Calculated properties

amorphous InGaZnO_x (In/Ga/Zn molar ratio 1/3/6), O atom (bonded to 1 Ga and 3 Zn; 3.04 Å from the defect) at an O vacancy holding two H (charge +2; as one H on metal and a hydroxyl; the missing O was bonded to 4 Zn; nearest metals Zn at 1.8 Å, Zn at 2.1 Å, Zn at 2.7 Å, Zn at 2.9 Å and Ga at 3.5 Å) by r²SCAN (remark: such values missed their lab check; a learned potential made the glass) -> quadrupole coupling C_Q of ¹⁷O 4.02 MHz, field-gradient asymmetry η 0.33
indium zinc oxide (amorphous, 1 In per 5 Zn), O atom (bonded to 1 In and 3 Zn; 2.83 Å from the defect) at interstitial H (charge -1; as H on metal; nearest metals Zn at 1.7 Å, Zn at 1.7 Å, Zn at 2.9 Å, Zn at 3.1 Å and Zn at 3.2 Å) by LAK on r²SCAN geometries (remark: such values missed their lab check; a learned potential made the glass; usually not the lowest form at this charge) -> quadrupole coupling C_Q of ¹⁷O 1.80 MHz
indium gallium oxide (amorphous, 3 In per 1 Ga), O atom (bonded to 3 In and 1 Ga; 3.88 Å from the defect) at interstitial H (charge -1; as a hydroxyl; nearest metals Ga at 2.7 Å, Ga at 2.7 Å, In at 2.8 Å, In at 2.8 Å and Ga at 3.2 Å) by HSE06 on r²SCAN geometries (remark: such values missed their lab check; a learned potential made the glass; metals trap two of the electrons, and in HSE06 such forms are almost never as stable as charge +1; includes a lasting rearrangement of the glass) -> quadrupole coupling C_Q of ¹⁷O 2.57 MHz
gallium zinc oxide (amorphous, 1 Ga per 2 Zn), O atom (bonded to 1 Ga and 2 Zn at 1.84 to 1.92 Å), defect-free, quenched sample 6 by r²SCAN (remark: such values missed their lab check; a learned potential made the glass) -> quadrupole coupling C_Q of ¹⁷O 3.80 MHz, field-gradient asymmetry η 0.50
amorphous InGaZnO_x (In/Ga/Zn molar ratio 3/2/1), O atom (bonded to 4 In; 3.90 Å from the defect) at an O vacancy (charge 0; the missing O was bonded to 4 In; nearest metals In at 1.7 Å, In at 2.1 Å, In at 2.1 Å, In at 2.3 Å and Ga at 3.3 Å) by HSE06 on r²SCAN geometries (remark: such values missed their lab check; a learned potential made the glass) -> quadrupole coupling C_Q of ¹⁷O 3.00 MHz
gallium zinc oxide (amorphous, 1 Ga per 1 Zn), O atom (bonded to 3 Ga at 1.87 to 1.94 Å), defect-free, quenched sample 4 by HSE06 on r²SCAN geometries (remark: such values missed their lab check; a learned potential made the glass) -> quadrupole coupling C_Q of ¹⁷O 5.46 MHz
amorphous In-Ga oxide (In:Ga = 1:2), O atom (bonded to 2 In and 2 Ga; 3.99 Å from the defect) at interstitial H (charge -1; as a hydroxyl; nearest metals Ga at 2.3 Å, Ga at 2.5 Å, Ga at 2.5 Å, Ga at 2.6 Å and In at 3.0 Å) by HSE06 on r²SCAN geometries (remark: such values missed their lab check; a learned potential made the glass; metals trap two of the electrons, and in HSE06 such forms are almost never as stable as charge +1; includes a lasting rearrangement of the glass; the sign means little, as η is near 1) -> quadrupole coupling C_Q of ¹⁷O 1.35 MHz
amorphous InGaZnO_x (In/Ga/Zn molar ratio 1/4/1), O atom (bonded to 1 In, 2 Ga and 1 Zn; 3.08 Å from the defect) at interstitial H (charge +1; as a hydroxyl; nearest metals Ga at 2.2 Å, Zn at 2.4 Å, Ga at 2.7 Å, In at 2.8 Å and In at 2.9 Å) by r²SCAN (remark: such values missed their lab check; a learned potential made the glass) -> quadrupole coupling C_Q of ¹⁷O -1.54 MHz, field-gradient asymmetry η 0.67
indium gallium oxide (amorphous, 2 In per 1 Ga), O atom (bonded to 3 In; to 2 In and 1 Ga without the defect; 1.81 Å from the defect) at interstitial H (charge -1; as a hydroxyl; nearest metals In at 2.4 Å, In at 2.5 Å, In at 2.5 Å, In at 2.6 Å and Ga at 3.0 Å) by r²SCAN (remark: such values missed their lab check; a learned potential made the glass; metals trap two of the electrons, and in HSE06 such forms are almost never as stable as charge +1; includes a lasting rearrangement of the glass) -> quadrupole coupling C_Q of ¹⁷O 5.01 MHz, field-gradient asymmetry η 0.60
amorphous InGaZnO_x (In/Ga/Zn molar ratio 2/3/1), O atom (bonded to 1 In, 1 Ga and 2 Zn; 2.90 Å from the defect) at an O vacancy holding one H (charge +1; as H on metal; the missing O was bonded to 2 Ga and 1 Zn; nearest metals Ga at 1.7 Å, Zn at 2.2 Å, Ga at 2.2 Å, Zn at 2.8 Å and Ga at 3.2 Å) by HSE06 on r²SCAN geometries (remark: such values missed their lab check; a learned potential made the glass; includes a lasting rearrangement of the glass) -> quadrupole coupling C_Q of ¹⁷O 3.27 MHz
gallium zinc oxide (amorphous, 5 Ga per 1 Zn), O atom (bonded to 2 Ga and 1 Zn; 3.40 Å from the defect) at interstitial H (charge -1; as H on metal; nearest metals Ga at 1.6 Å, Ga at 2.6 Å, Ga at 2.7 Å, Ga at 2.8 Å and Zn at 2.9 Å) by r²SCAN (remark: such values missed their lab check; a learned potential made the glass; usually not the lowest form at this charge) -> quadrupole coupling C_Q of ¹⁷O 5.96 MHz, field-gradient asymmetry η 0.11
indium gallium oxide (amorphous, 1 In per 5 Ga), O atom (bonded to 2 In and 2 Ga at 1.93 to 2.24 Å), defect-free, quenched sample 8 by HSE06 on r²SCAN geometries (remark: such values missed their lab check; a learned potential made the glass) -> quadrupole coupling C_Q of ¹⁷O -1.90 MHz
amorphous InGaZnO_x (In/Ga/Zn molar ratio 3/1/1), O atom (bonded to 2 In and 1 Zn; 2.82 Å from the defect) at an O vacancy (charge +2; the missing O was bonded to 3 In; nearest metals In at 2.2 Å, In at 2.5 Å, In at 3.1 Å, Ga at 3.5 Å and In at 3.5 Å) by r²SCAN (remark: such values missed their lab check; a learned potential made the glass) -> quadrupole coupling C_Q of ¹⁷O -5.80 MHz, field-gradient asymmetry η 0.60
amorphous In-Zn oxide (In:Zn = 5:1), O atom (bonded to 3 In and 1 Zn; 3.15 Å from the defect) at interstitial H (charge -1; as H on metal; nearest metals In at 1.9 Å, In at 2.0 Å, Zn at 2.7 Å, In at 3.2 Å and In at 3.4 Å) by r²SCAN (remark: such values missed their lab check; a learned potential made the glass; usually not the lowest form at this charge; the sign means little, as η is near 1) -> quadrupole coupling C_Q of ¹⁷O -1.75 MHz, field-gradient asymmetry η 0.94
amorphous Ga-Zn oxide (Ga:Zn = 1:5), O atom (neighbours Ga at 1.80 Å (which has 3 O), Zn at 2.06 Å (4 O), Zn at 2.11 Å (4 O), Zn at 2.16 Å (4 O); 2.41 Å from the defect) at an O vacancy (charge +2; the missing O was bonded to 2 Ga and 1 Zn; nearest metals Ga at 1.9 Å, Zn at 2.2 Å, Zn at 3.3 Å, Zn at 3.5 Å and Zn at 3.5 Å) by HSE06 on r²SCAN geometries (remark: such values missed their lab check; a learned potential made the glass; includes a lasting rearrangement of the glass) -> quadrupole coupling C_Q of ¹⁷O 4.93 MHz, field-gradient asymmetry η 0.57
low-density a-InGaZnO4 (ρ = 5.24 g/cm³), O atom (bonded to 2 Ga and 1 Zn; 2.91 Å from the defect) at an O vacancy with one H 2.5 Å away (charge -1; as H on metal; the missing O was bonded to 2 In and 2 Zn; the metals nearest to the vacant site are In at 1.7 Å, Zn at 1.8 Å, In at 2.1 Å, Zn at 2.3 Å and Ga at 3.4 Å) by HSE06 on r²SCAN geometries (remark: such values missed their lab check; a learned potential made the glass; it may ionize in a larger cell; metals trap two of the electrons, and in HSE06 such forms are almost never as stable as charge +1; the sign means little, as η is near 1) -> quadrupole coupling C_Q of ¹⁷O 4.95 MHz